Crystal; Space group; Theory; Result
BaPd₂Bi₂; P4/nmm; r²SCAN+rVV10; "unscreened intraband plasma energy 3.98 eV; minimum unscreened plasma energy over polarizations 1.79 eV; lowest plasmon energy ħω_pl 10.64 eV; quasi-static Q_LSPR (−ε_1/ε_2) at 633 nm 0.68; total solar absorptance of an opaque surface 43 %; T_lum (film thickness 10 nm) 56 %"
ScTi₅Ir₆; Immm; DFT-r2SCAN; "unscreened intraband plasma energy 4.13 eV; minimum unscreened plasma energy over polarizations 3.72 eV; lowest plasmon energy ħω_pl 13.24 eV; total solar absorptance of an opaque surface 44 %; T_lum (film thickness 10 nm) 13 %; width of the photon-energy range with hyperbolic dispersion 0.00 eV"